Computed values

When a (010)-oriented orthorhombic IrSi surface (6.5 Å film) is calculated with HSE06, the density of states N(E) averaged over approximately E_F ± 0.2 eV is 0.314 states/eV per atom. When a (112̄0)-oriented InCu₂IrSc₄ surface (space group No. 166) (7.0 Å film) is calculated with HSE06, the density of states N(E) averaged over approximately E_F ± 0.2 eV is 0.604 states/eV per atom.